Computed values

reaction Ni(tmeda)Cl2* + Al(N(CH3)2)2* → Ni(tmeda)Cl* + Al(N(CH3)2)2Cl* on Al-terminated Ni2Al3(10-11), tmeda: tetramethylethylenediamine | harmonic transition-state theory on RPBE//rev-vdW-DF2 | log10 of the forward rate constant in s⁻¹ (200 °C, per site at unit coverages): 11.7 | log10 of the forward rate constant in s⁻¹ (300 °C, per site at unit coverages): 12.1 | log10 of the forward rate constant in s⁻¹ (400 °C, per site at unit coverages): 12.4 | log10 of the backward rate constant in s⁻¹ (300 °C, per site at unit coverages): 2.6